DFT results

At the DFT (PBEsol) level, a neutral Au-on-Bi antisite in InAu2Bi [Pmmn] (32-atom cell) shows a density of states N(E) averaged over approximately EF ± 0.4 eV of 0.389 states/eV per atom. At the HSE06 hybrid DFT level, Pd₂Ge₃ [No. 62] shows a density of states N(E) averaged over approximately EF ± 0.4 eV of 0.190 states/eV per atom. At the rev-vdW-DF2 level, a palladium dopant on an iridium site in B2 IrAl [No. 221] (1 in 16) shows a density of states N(E) averaged over approximately EF ± 0.4 eV of 0.361 states/eV per atom. According to r2SCAN meta-GGA, CaZn [No. 166] has a density of states N(E) averaged over approximately EF ± 0.4 eV of 0.692 states/eV per atom. At the HSE06 hybrid DFT level, a cadmium dopant on an indium site in SrScPt₂In [No. 119] (1 in 5) shows a density of states N(E) averaged over approximately EF ± 0.4 eV of 0.484 states/eV per atom. According to r2SCAN meta-GGA, Sc₄AgGa₂Al [No. 166] has a density of states N(E) averaged over approximately EF ± 0.4 eV of 0.660 states/eV per atom. At the HSE06 hybrid DFT level, a neutral B interstitial in LaRhGa5 [P4/mmm] (28-atom cell) shows a density of states N(E) averaged over approximately EF ± 0.4 eV of 0.277 states/eV per atom. According to HISS, Zn₈InGa₃Mg₄ [No. 2] has a density of states N(E) averaged over approximately EF ± 0.4 eV of 0.282 states/eV per atom and an alloy formation enthalpy from the C2/m parent compounds Zn₂GaMg and Zn₂InMg of 6.094 meV per atom. According to DFT (PBEsol), a sulfur dopant on a nitrogen site (next to 3 Hf and 3 Sc) in Sc₄Hf₃TaN₈ [No. 166] (1 in 16) has a density of states N(E) averaged over approximately EF ± 0.4 eV of 0.263 states/eV per atom. At the DFT (PBEsol) level, an antimony dopant on a selenium site in a sheet of Zr₂VSe₆ (1 in 24) shows a density of states N(E) averaged over approximately EF ± 0.4 eV of 0.469 states/eV per atom, a spin polarization near EF of 59.86 %, a total spin moment ms of the cell of 6.982 μB and a largest atomic spin magnetic moment of 1.509 μB. According to r2SCAN+SOC, Zr₄TaN₄ [No. 87] has a density of states N(E) averaged over approximately EF ± 0.4 eV of 0.301 states/eV per atom. According to DFT-LDA, the neutral scandium vacancy in ScZn₂Ge [No. 123] (32-atom cell) has a density of states N(E) averaged over approximately EF ± 0.4 eV of 0.337 states/eV per atom. According to r2SCAN meta-GGA, a silicon dopant on an arsenic site (site 2 of 4) in Ga₈N₃As₄Sb [No. 156] (8.33% Si) has a density of states N(E) averaged over approximately EF ± 0.4 eV of 0.107 states/eV per atom. At the HSE06 hybrid DFT level, the neutral aluminum vacancy (next to 6 Al, 4 Co and 4 Ru) in Ru₂Co₃NiAl₆ [No. 47] (24-atom cell) shows a density of states N(E) averaged over approximately EF ± 0.4 eV of 0.331 states/eV per atom. At the HSE06 hybrid DFT level, a neutral Al vacancy (next to 8 Al and 4 Ti) in TiCrAl6 [P4/mmm] (32-atom cell) shows a density of states N(E) averaged over approximately EF ± 0.4 eV of 0.320 states/eV per atom, a spin polarization near EF of -29.13 %, a total spin moment ms of the cell of 12.32 μB and a largest atomic spin magnetic moment of 3.259 μB. According to r2SCAN meta-GGA, the neutral copper vacancy in InAuCuBi [No. 156] (36-atom cell) has a density of states N(E) averaged over approximately EF ± 0.4 eV of 0.371 states/eV per atom. At the vdW-DF2 level, Ge substituting for Sn in CaGa2Sn [Pnma] (1 in 8) shows a density of states N(E) averaged over approximately EF ± 0.4 eV of 0.282 states/eV per atom. At the DFT (PBEsol) level, Hf5NbRu6 [Immm] shows a density of states N(E) averaged over approximately EF ± 0.4 eV of 0.510 states/eV per atom, a Hill shear modulus of 95.52 GPa, a modulus of elasticity (Hill average) of 250.3 GPa, a Poisson's ratio from the Hill-averaged bulk and shear moduli of 0.310, a longitudinal sound speed in the polycrystalline material of 5.070 km s⁻¹ and an isotropic aggregate VS of 2.661 km s⁻¹. According to r2SCAN meta-GGA, Sn₃Si₅C₆Ge₂ [No. 1] has a density of states N(E) averaged over approximately EF ± 0.4 eV of 0.123 states/eV per atom. At the r2SCAN meta-GGA level, CuAuAgZn4 [P2/m] shows a density of states N(E) averaged over approximately EF ± 0.4 eV of 0.246 states/eV per atom. According to HSE06 hybrid DFT, the neutral rhodium vacancy in V₆RhPd [No. 200] (32-atom cell) has a density of states N(E) averaged over approximately EF ± 0.4 eV of 0.753 states/eV per atom. According to DFT (PBEsol), a lead dopant on an antimony site in Hf₆InSb [No. 200] (1 in 4) has a density of states N(E) averaged over approximately EF ± 0.4 eV of 1.055 states/eV per atom. According to r2SCAN+SOC, CaPt₆B₂ [No. 162] has a density of states N(E) averaged over approximately EF ± 0.4 eV of 0.282 states/eV per atom. At the N12 level, Nb₆Mn₅Ru [No. 71] (remark: doubtful: the average over energy may be far from the value at the Fermi level itself, and can even change the other way) shows a density of states N(E) averaged over approximately EF ± 0.4 eV of 0.643 states/eV per atom.